{"formula": "amorphous In-Ga-Zn oxide (In:Ga:Zn = 1:4:1)", "case": "H on metal at an O vacancy holding one H (charge -1; with two electrons trapped on metals)", "xc": "HSE06 on r²SCAN geometries", "remark": "such values missed their lab check, which had only other elements; a learned potential made the glass; some sites may ionize in a larger cell; some sites include a lasting rearrangement of the glass; most sites are probably less stable than at charge +1", "²H NQCC magnitude abs(C_Q), averaged over the 5 sites where it is bonded to 1 Ga and 1 Zn [MHz]": 0.071}
{"formula": "In-Ga-O in the amorphous phase (In:Ga at. ratio 1:5)", "case": "H on metal at an O vacancy holding two H (charge 0)", "xc": "HSE06 on r²SCAN geometries", "remark": "such values missed their lab check, which had only other elements; a learned potential made the glass; some sites include a lasting rearrangement of the glass", "²H NQCC magnitude abs(C_Q), averaged over the 4 sites where it is bonded to 1 In and 1 Ga [MHz]": 0.065}
{"formula": "amorphous oxide with a metal composition of In:Ga:Zn = 1:1:2", "case": "H on metal at an O vacancy holding one H (charge +1)", "xc": "DFT-r2SCAN", "remark": "such values missed their lab check, which had only other elements; a learned potential made the glass; some sites include a lasting rearrangement of the glass", "mean ²H abs(C_Q), 4 sites bonded to 2 Zn [MHz]": 0.049}